Simulation summary

[r2SCAN] BiSc2OsO8 in Cmmm: modulus of the Os atomic spin moment with SO coupling = 0.42 Bohr magnetons